Simulation summary

Crystal & Space group & Functional & Average nearest-neighbor distance at the 18-coordinate Na site [Å] \\
\hline
Na2H2S & C2/c & r2SCAN & 3.028 \\